Calculated properties

Compound & System & Theory & Remark & Result \\
\hline
hydroxylated monoclinic HfO2(-111), with 2.3 terminal OH and 2.3 bridging OH per nm², after replacing 4.6 OH per nm² by Cl & reaction OH(surface) + HCl(g) → Cl(surface) + H2O(g), 1.31 nm² cell & rev-vdW-DF2//r2SCAN+rVV10 & not checked against measurements & avg. reaction energy, zero to current coverage -0.24 eV; average reaction energy from 3.1 per nm² to this coverage -0.02 eV \\
H-passivated Si$_{0.5}$Ge$_{0.5}$(100)-2×1 (1 H/dimer atom) at an added O coverage of 13.1 atoms nm⁻² & reaction 1/2 O2(g) → O(surface), 1.23 nm² cell & r2SCAN+rVV10 & this method missed its lab check on metals; a rebuilt layer, which a real surface needn't reach; one random arrangement of the alloy & avg. reaction energy, zero to current coverage -3.87 eV; average reaction energy from 6.5 per nm² to this coverage -3.89 eV \\
clean Cu(110) surface after uptake of 16.7 O atoms/nm² & reaction H2O(g) → O(surface) + H2(g), 0.72 nm² cell & r2SCAN+rVV10 & this method missed its lab check; a rebuilt layer, which a real surface needn't reach; r2SCAN+rVV10's magnetism here may be an artefact & avg. reaction energy, zero to current coverage 0.84 eV \\
H-passivated Si(110) slab, one H per top Si atom, with 2.4 HCl per square nanometre adsorbed on it & reaction HCl(g) → HCl(surface, split or whole), 1.25 nm² cell & r2SCAN+rVV10 & this method missed its lab check on metals; a rebuilt layer, which a real surface needn't reach & avg. reaction energy, zero to current coverage -0.69 eV; average reaction energy from 1.6 per nm² to this coverage -0.69 eV \\
anatase TiO$_2$(101) after O-to-Br exchange of 0.9 O atoms/nm² (2 Br per O removed), starting from the clean surface & reaction O(surface) + Br2(g) → 2 Br(surface) + 1/2 O2(g), 1.16 nm² cell & HSE06//r2SCAN+rVV10 & not checked against measurements & avg. reaction energy, zero to current coverage 0.79 eV \\
initially clean α-Al$_2$O$_3$(0001) surface with 7.3 O atoms per nm² each replaced by 2 F & reaction O(surface) + F2(g) → 2 F(surface) + 1/2 O2(g), 1.37 nm² cell & HSE06//r2SCAN+rVV10 & not checked against measurements; a rebuilt layer, which a real surface needn't reach & avg. reaction energy, zero to current coverage -5.33 eV \\
H-covered AlN(10$\bar{1}$0) at a coverage of 4.3 H atoms/nm², starting from the clean surface & reaction 1/2 H2(g) → H(surface), 0.93 nm² cell & HSE06//r2SCAN+rVV10 & not checked against measurements & avg. reaction energy, zero to current coverage -0.94 eV; average reaction energy from 2.2 per nm² to this coverage -1.04 eV \\
initially bare Ir(111), after adsorbing 11.8 Cl per nm² & reaction HCl(g) → Cl(surface) + 1/2 H2(g), 0.76 nm² cell & r2SCAN+rVV10 & this method missed its lab check; a rebuilt layer, which a real surface needn't reach & avg. reaction energy, zero to current coverage -0.54 eV \\
initially bare Mo(110), after adsorbing 14.3 Cl per nm² & reaction Cl(g) → Cl(surface), 0.84 nm² cell & r2SCAN+rVV10 & this method missed its lab check; a rebuilt layer, which a real surface needn't reach & avg. reaction energy, zero to current coverage -3.62 eV \\
initially bare Al(110), after adsorbing 17.8 O per nm² & reaction O(g) → O(surface), 0.90 nm² cell & RPBE//r2SCAN+rVV10 & r2SCAN+rVV10 missed its lab check; a rebuilt layer, which a real surface needn't reach & avg. reaction energy, zero to current coverage -7.22 eV \\
I-adsorbed NiSi(010) (0.9 atoms/nm² on the bare surface, Pnma setting with b shortest) & reaction HI(g) → I(surface) + 1/2 H2(g), 1.13 nm² cell & r2SCAN+rVV10 & not checked against measurements; the starting surface has a lower form & avg. reaction energy, zero to current coverage -1.77 eV \\
O-covered TiN(100) at a coverage of 22.4 O atoms/nm², starting from the clean surface & reaction O(g) → O(surface), 0.71 nm² cell & r2SCAN+rVV10 & not checked against measurements; a rebuilt layer, which a real surface needn't reach; the slab may be too thin & avg. reaction energy, zero to current coverage -5.85 eV \\
rearranged form of bare β-Ga2O3(010), after adsorbing 15.3 HCl per nm² & reaction HCl(g) → HCl(surface, split or whole), 1.37 nm² cell & HSE06//r2SCAN+rVV10 & not checked against measurements; a rebuilt layer, which a real surface needn't reach & avg. reaction energy, zero to current coverage -0.85 eV; average reaction energy from 10.2 per nm² to this coverage -0.01 eV \\
initially bare wurtzite ZnO(10$\bar{1}$0) after substitution of 1.5 O/nm² by S & reaction O(surface) + H2S(g) → S(surface) + H2O(g), 1.34 nm² cell & HSE06//r2SCAN+rVV10 & not checked against measurements & avg. reaction energy, zero to current coverage -1.24 eV; average reaction energy from 0.7 per nm² to this coverage -1.23 eV \\
clean Pt(111) surface after uptake of 5.0 I atoms/nm² & reaction 1/2 I2(g) → I(surface), 0.80 nm² cell & rev-vdW-DF2//r2SCAN+rVV10 & r2SCAN+rVV10 missed its lab check; r2SCAN+rVV10's magnetism here may be an artefact & avg. reaction energy, zero to current coverage -1.64 eV; average reaction energy from 3.7 per nm² to this coverage -1.45 eV \\
clean Ru(0001) surface after uptake of 11.9 N atoms/nm² & reaction N(g) → N(surface), 0.76 nm² cell & r2SCAN+rVV10 & this method missed its lab check; a rebuilt layer, which a real surface needn't reach & avg. reaction energy, zero to current coverage -5.18 eV \\